Q: What does r2SCAN meta-GGA give for K2Mn2US6 (C2/m)?
A: The sizes of spin moments (with spin-orbit coupling, Mn) is 4.03 μB, the sizes of spin moments (with spin-orbit coupling, U) is 1.29 μB and the net spin moment (with spin-orbit coupling) is 9.93 μB per formula unit.

Q: What does HSE06 hybrid DFT give for C10H12MnN2O8S2 (P2_1/c)?
A: The computed band gap is 3.81 eV.

Q: What does r2SCAN+rVV10 give for CsRbAg2Br4 (P4/mmm)?
A: The nearest neighbours (Ag–Br) is 2.78 Å, the nearest neighbours (Rb–Br) is 3.41 Å and the nearest neighbours (Cs–Br) is 3.65 Å.

Q: What does HSE06 hybrid DFT give for La2MnO2Se2 (Cmc2_1)?
A: The computed band gap is 2.69 eV.